DFT results

low-density amorphous InGaZnO4 (5.53 g/cm³), O atom (bonded to 2 In and 1 Ga; to 2 In and 2 Ga without the defect; 2.57 Å from the defect) at an O vacancy holding one H (charge +1; as H on metal; the missing O was bonded to 1 In and 2 Ga; nearest metals Ga at 1.8 Å, Ga at 1.8 Å, In at 2.2 Å, Zn at 3.4 Å and In at 3.4 Å) by DFT (r2SCAN) (remark: such values missed their lab check; a learned potential made the glass) -> ¹⁷O quadrupole coupling C_Q (eQV_zz/h) 5.29 MHz, electric field gradient asymmetry parameter 0.62